Simulation summary

HSE06 run on Hg2Mg3Se5 (R3m) finished: theoretical band gap = 1.03 eV
r²SCAN run on Nb7Mo (P4/mmm) finished: theoretical band gap = 0.00 eV
MN15-L run on rhombohedral WMoSi3C5 (R3m) finished: theoretical band gap = 0.00 eV
HSE06 run on tetragonal Sn5Se4Te (I4/mmm), with the lattice vectors of Pb5Se4Te (remark: doubtful: the gap is so narrow that the bands may be crossed or inverted) finished: theoretical band gap = 0.03 eV; vs experimental value: unstrained SnSe0.8Te0.2 (alloy, Pnma): optical gap 0.6 eV (298 K, Te content approximately 20%, near solubility limit)
r2SCAN+D3(BJ)-ATM run on monoclinic C6Cl2N4S2 (P2_1/c), under an applied pressure of 2 GPa finished: theoretical band gap = 0.96 eV
HSE06 run on tetragonal Ti2RuNiBi2 (I-42d), under biaxial strain of -0.8% in the (001) plane finished: theoretical band gap = 0.69 eV
HSE03 run on Zr2IrNi3Si4 (P-4m2) finished: theoretical band gap = 0.00 eV
MGGAC run on rhombohedral ZnIn4P4Te (R3m) finished: theoretical band gap = 1.52 eV
PBEsol+DMFT run on orthorhombic Hf3Mn5Zn2 (Amm2) finished: theoretical band gap = 0.00 eV
r2SCAN+D3(BJ) run on rhombohedral As3SbSTe5 (R3m) (remark: doubtful: the gap is so narrow that the bands may be crossed or inverted) finished: theoretical band gap = 0.14 eV
rVV10 run on tetradymite-type Bi2Te2Se (R-3m) (remark: doubtful: the gap is so narrow that the bands may be crossed or inverted) finished: theoretical band gap = 0.07 eV; vs experimental value: band gap 0.3 eV
LDA run on rhombohedral TaWS2Se2 (R3m) finished: theoretical band gap = 0.00 eV
r2SCAN50 run on Ga4SbAs3 (Pm) finished: theoretical band gap = 2.66 eV; vs experimental value: GaAs0.75Sb0.25 (alloy, F-43m): band gap 1.08 eV (film, 300 K, photoemission)
AM05 run on B-Ta2O5 finished: theoretical band gap = 3.14 eV; vs experimental value: Ta2O5 (phase not stated): band gap 4.1 eV (approximate value)
LDA run on InS (I4/mmm), at 1.5 GPa finished: theoretical band gap = 0.00 eV; vs experimental value: InS (orthorhombic, Pnnm) at ambient pressure: band gap 1.9 eV
r²SCAN run on rhombohedral Ti3C2 (R-3m), under an applied pressure of 5 GPa finished: theoretical band gap = 0.00 eV